Simulation summary

Within r²SCAN, monoclinic La3Cu2Zn4 (C2/m) is found to have an elastic constant (C11) of 93.2 GPa, an elastic constant (C12) of 52.7 GPa, an elastic constant (C13) of 47.1 GPa, an elastic constant (C22) of 99.9 GPa, an elastic constant (C23) of 49.3 GPa and an elastic constant (C33) of 77.3 GPa.
La2RhPt3Zn4 (P-4m2) was studied in r²SCAN, where its unscreened plasma energy of free electrons equals 4.06 eV, its least unscreened plasma energy over polarisations equals 3.46 eV, its lowest plasmon equals 10.85 eV, its plasmonic quality −ε1/ε2 at 633 nm equals 0.22, its sunlight absorbed by an opaque piece equals 40 % and its daylight through a 10 nm film equals 27 %.
Within r2SCAN+rVV10, trigonal AlSiPS (P3m1) is found to have an electron effective mass of 0.56 electron masses.
Within r²SCAN, triclinic Dy2Zn(SO4)2(TeO3)2 (P-1) is found to have a shear modulus of 32.1 GPa, a Young's modulus of 80.0 GPa, a Poisson ratio of 0.25, a density of 5.45 g/cm³, a hydrostatic bulk modulus of 49.2 GPa and a universal anisotropy index of 1.2.
NaPr2(SO4)2F3 (C2/c) was studied in r²SCAN, where its mean Bader basin volume (Na) equals 8.7 Å³, its mean Bader basin volume (Pr) equals 15.9 Å³, its mean Bader basin volume (S) equals 3.4 Å³, its mean Bader basin volume (O) equals 14.4 Å³ and its mean Bader basin volume (F) equals 12.9 Å³.
monoclinic FrCuH4 (C2/m) was studied in r²SCAN, where its nearest neighbours (H–H) equals 0.75 Å, its nearest neighbours (Cu–H) equals 1.53 Å and its nearest neighbours (Fr–H) equals 3.09 Å.
Sr3CoInO6 (R-3c) was studied in r2SCAN+U, where its distance to the next valence band equals 0.02 eV.
Within r²SCAN, monoclinic Mo2CoPt8 (C2/m) is found to have a quadrupole coupling size (Co) of 54.2 MHz and a highest NQR line (Co) of 11.5 MHz.